At the LDA level, CsRbCuInCl6 (space group F-43m) shows a volume of 24.2 Å^3/atom.
At the r2SCAN level, HfTiZr2O8 (hafnium titanium zirconium oxide) (space group P-1) (-3% biaxial strain parallel to (001)) shows a volume of 11.7 Å^3/atom.
According to PET-MAD-S 1.6+D3(BJ) (machine-learned potential), InAlPAs (space group P3m1) has a volume of 23.9 Å^3/atom.
At the PBEsol level, HfTiN2 (hafnium titanium nitride) (space group P3m1) (+1% strain applied along the [1-100] axis) shows a volume of 10.4 Å^3/atom.